BeGa2O4 (Pm) was studied in r²SCAN, where its formation energy equals -2.3 eV/atom.
La3BiSe3 (P4/nmm) was studied in r²SCAN+rVV10, where its magnetic moment equals 0.0 μB/atom.
Pr4Mn3GeO12 (P-1) (transition: Curie) was studied in r²SCAN+U linear response, Monte Carlo, where its Curie temperature by linear response equals 361 K.
RbNaMgO2 (C2/c) was studied in HSE, where its calculated least direct gap equals 4.26 eV.
PbPdF4 (P4_2/mmc) was studied in r²SCAN, where its volume equals 18 Å³/atom.
Within r²SCAN+rVV10, BaBe2P2 (I4/mmm) is found to have a magnetic moment of 0.0 μB/atom.
MgCoNiGa (F-43m) was studied in r²SCAN, where its density equals 6.98 g/cm³, its cohesive energy equals 3.68 eV/atom and its states at Fermi level equals 0.29 per eV per atom.
Within r²SCAN, K2Pt2In (P4/mbm) is found to have a density of 7.57 g/cm³, an energy above competing phases of 94 meV/atom, a cohesive energy of 3.34 eV/atom and a states at Fermi level of 0.57 per eV per atom.
Within r²SCAN, RhGe5P3 (P1) is found to have a density of 5.53 g/cm³ and a cohesive energy of 4.11 eV/atom.
Within r²SCAN, β-LuAlB4 is found to have a density of 6.95 g/cm³, an energy above competing phases of -39 meV/atom, a cohesive energy of 5.98 eV/atom and a states at Fermi level of 0.11 per eV per atom.
Within GGA-PBE, Er3Cu4Si4 (Immm) is found to have a volume of 17 Å³/atom.
Li2TiGe2O7 (C2/c) was studied in r²SCAN, where its volume equals 11 Å³/atom.